* Pb7MoS24 in No. 6: r²SCAN+rVV10 (remark: the magnetic order is undecided) largest atomic moment 1.19 μB, magnetisation 0.03 T, lead of parallel spins over the best other order -4 meV per magnetic atom
* Os3Te2Se6 in No. 148: r2SCAN meta-GGA (remark: the magnetic order is undecided) largest atomic moment 0.14 μB, magnetisation 0.00 T, size of the spin polarisation at Fermi level 0.00 %, lead of parallel spins over the best other order 0.0 meV per magnetic atom
* MnNi2Pt3 in Cmmm: r2SCAN meta-GGA largest atomic moment 3.93 μB, magnetisation 0.95 T, size of the spin polarisation at Fermi level 33 %, lead of parallel spins over the best other order 37 meV per magnetic atom
* Sr3GaO in Imma: r2SCAN meta-GGA largest atomic moment 0.21 μB, magnetisation 0.00 T, size of the spin polarisation at Fermi level 0.00 %, lead of parallel spins over the best other order -21 meV per magnetic atom
* Ni2V4MoO15 in No. 12: r²SCAN+U+rVV10 (remark: the magnetic order is undecided) largest atomic moment 1.68 μB, magnetisation 0.00 T, lead of parallel spins over the best other order -1 meV per magnetic atom
* PbFe7Sc15InS32 in No. 8: r2SCAN meta-GGA (remark: the magnetic order is undecided) largest atomic moment 3.35 μB, magnetisation 0.04 T
* Fe8AuAl in No. 51: r2SCAN meta-GGA largest atomic moment 3.11 μB, magnetisation 1.95 T, size of the spin polarisation at Fermi level 47 %, lead of parallel spins over the best other order 44 meV per magnetic atom
* W3FeB3 in No. 63: r2SCAN meta-GGA largest atomic moment 1.59 μB, magnetisation 0.25 T, size of the spin polarisation at Fermi level 18 %, lead of parallel spins over the best other order 28 meV per magnetic atom
* Ba2YMoO6 in No. 12: r²SCAN+U largest atomic moment 0.52 μB, magnetisation 0.00 T, lead of parallel spins over the best other order -12 meV per magnetic atom
* Fe2Co3Al in No. 164: r2SCAN meta-GGA largest atomic moment 3.04 μB, magnetisation 1.71 T, size of the spin polarisation at Fermi level 100 %, lead of parallel spins over the best other order 126 meV per magnetic atom
* La3Si in Cmcm: r2SCAN meta-GGA largest atomic moment 0.17 μB, magnetisation 0.00 T, size of the spin polarisation at Fermi level 0.00 %, lead of parallel spins over the best other order -20 meV per magnetic atom
* KBa6TiRu4O18 in No. 164: r²SCAN+rVV10 (remark: the magnetic order is undecided) largest atomic moment 1.30 μB, magnetisation 0.00 T, size of the spin polarisation at Fermi level 0.00 %, lead of parallel spins over the best other order -150 meV per magnetic atom